Calculated properties

Compound	Symmetry	Case	Functional	Remark	DOS within ~0.4 eV of EF [states/eV per atom]
Ga2AsSb	Cm, monoclinic	-	GGA-PBEsol	-	0.048
TaWMoN3	Pmn21	neutral Mo vacancy, 24-atom cell	GGA-PBEsol	-	0.261
HfGa2-type TiAl2	-	Zn substituting for Al (next to 6 Al and 6 Ti), 1 out of 16	r²SCAN	-	0.424
NbMoS4	C2/m, monoclinic	-	PBE+D3(BJ)	doubtful	0.449